LDA predicts that a nanosheet of magnesium aluminum hydride (MgAl2H8) has an electron affinity χ of 3.39 eV.
r2SCAN+D4 gives Na2NI in No. 187 a N(E) within ~0.2 eV of EF of 0.330 states/eV per atom.
PBEsol predicts that titanium chromium aluminum carbide (TiCrAlC) in No. 156 has an a of 2.916 Å, a cell parameter along the c axis of 26.19 Å, a crystal density of 4.781 g/cm^3, a mean nearest-neighbour distance of 2.173 Å, a shortest Ti–neighbor distance in the first coordination shell of 2.064 Å and a longest Ti bond length in the first coordination shell of 2.068 Å.
PET-MAD-S 1.6 (machine-learned potential) gives ordered HgS0.5Te0.5 in No. 156 (-1% biaxial strain in the (0001) plane) an average volume per atom of 30.3 Å³/atom.